DFT results

ordered Mg0.5Cd0.5Te (space group Pna2_1, #33); r2SCAN+rVV10, without spin-orbit coupling, averaged at 300 K, over all directions; avg. mh*: 1.17 m₀
NaCu6O8 (space group Fm-3m, #225); r2SCAN+U; magnetic moment: 0.20 μB/atom